Calculated properties

## trigonal WTiCN (No. 143), neutral Ti vacancy (V_Ti) (site 1 of 3), calculated in a cell of 36 atoms
r²SCAN+D3(BJ)-ATM+SOC results
mean density of states in a window of roughly ±0.4 eV centred on E_F: 0.339 states/eV per atom

## monoclinic Al2Ga8N4As3P3 (No. 6)
r2SCAN results
mean density of states in a window of roughly ±0.4 eV centred on E_F: 0.070 states/eV per atom
energy of mixing ΔE_mix (reference states: Ga4AlN2P3 and Ga4AlN2As3, both in space group R3m): 4.148 meV per atom